Computed values

otherwise H-terminated Si(001)-2×1, band of the umbrella of SiH3 bonded to Si (2 modes per cell) at the reacting site after the step Si2H6(g) → SiH3* + SiH3* (at the two atoms of one dimer (bare Si and bare Si)), computational cell 2.4 nm² in area by PBEsol (remark: not checked against measurements; the product may have lower forms; rough, from few k-points) → in-plane infrared intensity Ix + Iy per cell 270 km/mol
hydroxylated monoclinic HfO2(001) slab carrying 7.6 bridging OH groups per square nanometer, band of the O-H stretch of hydrogen-bonded OH bonded to two Hf (the higher in wavenumber of 2 such; one mode per cell) at the reacting site after the step O-H* + HfCl4 → O-HfCl3* + HCl, computational cell 1.1 nm² in area by PBEsol (remark: not checked against measurements; the product may have lower forms; rough, from few k-points) → in-plane infrared intensity Ix + Iy per cell 830 km/mol